Simulation summary

PBEsol run on (101) surface of α-cristobalite SiO2 with 4.9 Q³ silanols/nm², band of the Si-O stretch of OH bonded to Si (mixed with the bend of OH bonded to Si; motion of the slab's own bonds; the lower in wavenumber of 2 such; 2 modes per cell) at the reacting site before the step O-MoOCl3* + H2O → O-MoOCl2(OH)* + HCl (earlier: MoOCl4 binds at O-H and loses Cl as HCl), in-plane cell area of 1.6 nm² (remark: such values missed their lab check in r2SCAN+rVV10; less sure, as it couples to atoms that were held) finished: intensity-weighted mean harmonic frequency = 863 cm^-1